Computed values

| Crystal | Case | Functional | Remark | Passivation reaction energy (negative if exothermic) exchanging atoms with Si and fcc Al (Fermi level at mid-gap of Al0.25Ga0.75N) [eV] |
|---|---|---|---|---|
| Si substituted for the threefold-coordinated Al of a dangling bond backed by three N, near the interface of Si₃N₄ with the polar faces of Al₀.₂₅Ga₀.₇₅N | in Al₀.₂₅Ga₀.₇₅N, 0.7 Å from the metal-polar Al₀.₂₅Ga₀.₇₅N(0001)/Si₃N₄ interface (no. 1) | DFT-r2SCAN | one site in one model; the defect moves or rebonds away from this site; not checked against measurements | 1.43 |